Q: What does DFT (PBEsol) give for tin at the antimony position in NaCl-type yttrium monoantimonide (6.25% Sn)?
A: The density of states within about 0.4 eV of the Fermi level is 0.212 states/eV per atom.